Simulation summary

CoSbO3 (space group Pca21) by r²SCAN+U+rVV10 → volume 12 Å³ per atom
Sc2O3 (space group C2/m) by r2SCAN → magnetic moment 0.0 μB per atom
triclinic Hf3O4 (space group P-1) by r2SCAN → density 10.77 g/cm³, energy above competing phases 61 meV/atom, cohesive energy 7.56 eV/atom, states at Fermi level 0.07 per eV per atom
monoclinic Y2Sc2ZrP3 (space group P21/c) by r2SCAN → volume 20 Å³ per atom
orthorhombic NaSrNbVO6 (space group Fdd2) by PBEsol → magnetic moment 0.0 μB per atom
tetragonal Zn3InAlN4 (space group I-4m2) by r2SCAN → formation energy -0.2 eV per atom
triclinic IrWSe5 (space group P1) by r²SCAN+rVV10 → volume 22 Å³ per atom
hexagonal InHf3N5 (space group P63/mmc) by r2SCAN → density 7.50 g/cm³, energy above competing phases 260 meV/atom, cohesive energy 6.27 eV/atom
cubic Pd3Te2 (space group Ia-3d) by r2SCAN → bulk modulus 101 GPa
MgPdC (space group P-3) by r2SCAN → formation energy -0.4 eV per atom
(110)-oriented tetragonal YZr2NbFe8 surface (space group P-4m2) by r²SCAN+rVV10 → surface energy 2.6 J/m²
hexagonal K2Na3B3 (space group P6/mmm) by r2SCAN → density 1.22 g/cm³, energy above competing phases 182 meV/atom, cohesive energy 2.81 eV/atom, states at Fermi level 0.32 per eV per atom
Y2VTe5 (space group C2/m) by r²SCAN+rVV10 → largest atomic moment 2.10 μB, magnetisation 0.00 T, lead of parallel spins over the best other order -5 meV per magnetic atom
ScTiMn3Ge (space group P63mc) by PBEsol → shear modulus 88 GPa, Young's modulus 229 GPa
cubic Cs8TeSe3 (space group Pm-3m) by r2SCAN → bulk modulus 13 GPa
YBiSnO6 (space group P-1) by r²SCAN+rVV10 → calculated least direct gap 0.99 eV
rhombohedral Sc4ZrN2 (space group R-3m) by r2SCAN → volume 17 Å³ per atom
NbSiO4 (space group P1) by r2SCAN → volume 12 Å³ per atom
Fe9Pd3N2 (space group P-3m1) by r2SCAN → largest atomic moment 2.82 μB, magnetisation 1.86 T, size of the spin polarisation at Fermi level 60 %, lead of parallel spins over the best other order 95 meV per magnetic atom
orthorhombic NbFeB2 (space group Amm2) by PBEsol → volume 10 Å³ per atom
rhombohedral CdSn2As2 (space group R3m) by r²SCAN+rVV10 → density 6.27 g/cm³, energy above competing phases 69 meV/atom, cohesive energy 2.95 eV/atom, states at Fermi level 0.27 per eV per atom
monoclinic BaNi2Cl6 (space group P21/c) by r²SCAN+U → magnetic moment 0.0 μB per atom
(101)-oriented monoclinic Pd4P surface (space group Pm) by r2SCAN → surface energy 1.3 J/m²
cubic Fe3Pt (space group Fm-3m) by r2SCAN → bulk modulus 198 GPa